Experimentally, ZnN6 (phase not stated) has a formation enthalpy of 52 kcal/mol (298.15 K). At the optB88-vdW level, ZnN6 (C2) shows an enthalpy of formation of 0.23 eV/atom.
According to vdW-DF-C09, orthorhombic ScIn₂N₃ (Imm2) has an enthalpy of formation of -0.83 eV/atom.
At the LAK level, tetragonal BaSr₂SnC (P4/mmm) shows an enthalpy of formation of 0.01 eV/atom.
At the GGA-PBEsol level, Ta2Mn3Be (R-3m) shows an enthalpy of formation of -0.28 eV/atom.
At the MACE-MPA-0 (machine-learned potential) level, rhombohedral Zr₂VCr (R3̄m) shows an enthalpy of formation of 0.21 eV/atom.
At the SevenNet-0 (machine-learned potential) level, tetragonal Sc₃CoPt₂ (P4/mmm) shows an enthalpy of formation of -0.98 eV/atom.
At the SevenNet-0 (machine-learned potential) level, hexagonal Ga₂C (P6₃/mmc) shows an enthalpy of formation of 0.44 eV/atom.
In experiments on TaAl3 (I4/mmm), the formation enthalpy is -26.1 kcal/mol (298 K). According to PET-OMat-S (machine-learned potential), TaAl3 (P63/mmc) has an enthalpy of formation of -0.17 eV/atom.
At the HSE level, tetragonal HfGeO₄ (I4₁/amd) shows an enthalpy of formation of -2.76 eV/atom.
At the AM05 level, hexagonal LiBaP (P6̄m2) shows an enthalpy of formation of -0.87 eV/atom.
According to PET-OMat-S (machine-learned potential), hexagonal NaBaAs (P6₃/mmc) has an enthalpy of formation of -0.76 eV/atom.
According to PET-OMAD-S (machine-learned potential), tetragonal Nb₈Cu₃Ag (I4mm) has an enthalpy of formation of 0.08 eV/atom.
According to r²SCAN, Sc3Ti3Ru2Al4 (I4/mmm) has an enthalpy of formation of -0.52 eV/atom.
At the HSE level, hexagonal MgLaZn (P6̄2m) shows an enthalpy of formation of -0.29 eV/atom.
At the LDA level, trigonal BaZnBiH (P3m1) shows an enthalpy of formation of -0.66 eV/atom.
According to r²SCAN, NbAuLi (Cmme) has an enthalpy of formation of -0.24 eV/atom.